First-principles data

At the DFT (LDA) level, Al2In3AsSb4 [Cm, No. 8] (remark: doubtful: the gap is so narrow that the bands may be inverted) shows an electron effective mass m* of 0.03 mₑ.
At the DFT (LDA) level, Mg3Hg3Se4S2 [Cm, No. 8] (remark: doubtful: the gap is so narrow that the bands may be inverted) shows an electron effective mass m* of 0.04 mₑ.
At the mBJ level, Al8AsPSb6 [Amm2] shows an electron effective mass m* of 0.27 mₑ.
At the rVV10 level, Lu2SO2 [Ima2] shows an electron effective mass m* of 0.43 mₑ.
At the r²SCAN+SOC level, GaInSe2 [R3m, No. 160] shows an electron effective mass m* of 0.11 mₑ.
At the DFT (LDA) level, AlN shows an electron effective mass m* of 0.33 mₑ.
At the WC level, 3R-MoSSe [R3m] shows an electron effective mass m* of 0.59 mₑ.
At the mBJ level, TiHg4GeSe8 [C2, No. 5] shows an electron effective mass m* of 0.36 mₑ.
According to DFT (LDA), Hf2Se3S [P-3m1, No. 164] (remark: doubtful: the gap is so narrow that the bands may be inverted) has an electron effective mass m* of 0.38 mₑ.
At the MS2 level, GeSb2Se2Te2 [R3m, No. 160] (remark: doubtful) shows an electron effective mass m* of 0.14 mₑ.
According to PBE+D3(BJ), a 2D slab of BiSbS3 [C2/m, No. 12] (2 monolayers) has an electron effective mass m* of 0.15 mₑ.
At the PBE+D3(BJ) level, a 2D slab of Pt2HfS6 [C2/m, No. 12] (2 monolayers) shows an electron effective mass m* of 0.76 mₑ.
According to DFT (LDA), Ga2SeS [P63mc] has an electron effective mass m* of 0.15 mₑ.
According to DFT-PBE, Mg5CdSSe2Te3 [Cm] has an electron effective mass m* of 0.20 mₑ.
According to PBE+D3(BJ), AlIn3O6 [R3, No. 146] has an electron effective mass m* of 0.20 mₑ.
According to rev-vdW-DF2, a 2D slab of CdTeMoO6 [P-42_1m, No. 113] (2 monolayers) (remark: doubtful: the result may have an error that comes from the set-up or the analysis) has an electron effective mass m* of 1.44 mₑ.
According to DFT (r2SCAN), Zn5SeTe4 [R3m] has an electron effective mass m* of 0.14 mₑ.
According to DFT-PBEsol, Ta2Al2Bi2LiKO12 [I4mm, No. 107] (remark: doubtful) has an electron effective mass m* of 0.42 mₑ.
According to DFT-PBE, TiZrCa2O6 [I4/m, No. 87] (remark: doubtful) has an electron effective mass m* of 1.00 mₑ.
At the rev-vdW-DF2 level, a sheet of α-Hg2MoO4 [C2/c] (1 layer) shows an electron effective mass m* of 0.49 mₑ.
According to DFT-PBE, Zn4SiGe3N8 [P1, No. 1] has an electron effective mass m* of 0.21 mₑ.
At the PBE+D3 level, GaIn3TeSe3 [Cm, No. 8] (remark: doubtful: the gap is so narrow that the bands may be inverted) shows an electron effective mass m* of 0.07 mₑ.
According to LDA+U, Al4ZnMgO8 [F-43m, No. 216] has an electron effective mass m* of 0.38 mₑ.
According to DFT (LDA), Ge2PBr [Pmn2_1, No. 31] (remark: doubtful: the k-points may have missed a band edge, or a crossing of bands) has an electron effective mass m* of 0.27 mₑ.